SevenNet-0 (machine-learned potential) run on V6AsP (Pm-3) finished: E_mix (ref. V3P and V3As, both Pm-3n) = 1.592 meV per atom